At the HISS level, a (001) slab of Mg<sub>5</sub>Rh<sub>4</sub>Ga<sub>2</sub> (P-1) (22.4 Å thick) (remark: doubtful: it includes the strain energy of another functional's geometry) shows a surface energy per unit area of 1.74 J/m^2.

According to EAM (force field), a (001) slab of FeCo<sub>4</sub>Ni<sub>4</sub> (I4/mmm) (5.2 Å thick) has a surface energy per unit area of 1.94 J/m^2.

At the HISS level, a (110) slab of Y<sub>3</sub>Cu<sub>4</sub>Zn<sub>2</sub> (C2/m) (11.6 Å thick) (remark: doubtful: it includes the strain energy of another functional's geometry) shows a surface energy per unit area of 1.27 J/m^2.

At the HSE level, a (010) slab of Y<sub>5</sub>TiN<sub>6</sub> (C2/m) (10.1 Å thick) (remark: doubtful: it includes the strain energy of another functional's geometry) shows a surface energy per unit area of 1.84 J/m^2.